DFT results

* Zr-Pd-Ga compound Zr2PdGa3 (No. 8): r²SCAN average QTAIM atomic volume of Zr 15.5 Å3, average QTAIM atomic volume of Pd 20.6 Å3, average QTAIM atomic volume of Ga 17.8 Å3